DFT results

wurtzite-stannite copper zinc silicon selenide, under biaxial strain of +2% in the (010) plane by PBEsol -> energy relative to the unstrained cell 6.394 meV/atom, mean in-plane stress, positive in tension 2.455 GPa